LDA gives Zr₂Mn₂Co₂SnPb (P4̄m2) (1 + 1 superlattice) (remark: not the ground state) a N(E) within ~0.4 eV of EF of 1.329 states/eV per atom, a spin polarisation near the Fermi level of -41.36 % and a max. atomic spin moment ms of 2.392 μB.

vdW-DF-C09 gives Y₂Pt₂NiPdIn₂ (P3m1) (2 + 2 superlattice) a N(E) within ~0.4 eV of EF of 0.572 states/eV per atom.

N12-SX predicts that bcc tantalum has a N(E) within ~0.4 eV of EF of 1.068 states/eV per atom.

r²SCAN predicts that MoWCo8Pt2 (P-4m2) (1 + 1 superlattice) (remark: doubtful) has a N(E) within ~0.4 eV of EF of 0.894 states/eV per atom, a spin polarisation near the Fermi level of -46.42 % and a max. atomic spin moment ms of 1.823 μB.

mTASK gives the strontium lead tin oxide Sr₃Pb₃Sn₂O₂ (R3̄m) (2 + 2 superlattice) a N(E) within ~0.4 eV of EF of 0.209 states/eV per atom.

LDA (VWN) gives Y₂CdAg intermetallic (Fm3̄m) a N(E) within ~0.4 eV of EF of 1.005 states/eV per atom.

AM05 gives the hafnium gallium germanide Hf₄GaGe (P4/nbm) (1 + 1 superlattice) a N(E) within ~0.4 eV of EF of 0.743 states/eV per atom.

HSE06 predicts that anti-NiAs-type niobium nitride has a N(E) within ~0.4 eV of EF of 0.146 states/eV per atom.

HSE06 predicts that Sr₄Hg₃Ga intermetallic (Pmm2) has a N(E) within ~0.4 eV of EF of 0.691 states/eV per atom.

TM gives Ni3Au (C2/m) a N(E) within ~0.4 eV of EF of 1.244 states/eV per atom, a spin polarisation near the Fermi level of -66.49 % and a max. atomic spin moment ms of 0.639 μB.

r²SCAN gives NbAg intermetallic (Cmme) a N(E) within ~0.4 eV of EF of 0.649 states/eV per atom.

r²SCAN gives the iron nickel carbide Fe₃Ni₃C₂ (P321) (1 + 1 superlattice) a N(E) within ~0.4 eV of EF of 0.739 states/eV per atom, a spin polarisation near the Fermi level of -43.80 % and a max. atomic spin moment ms of 2.541 μB.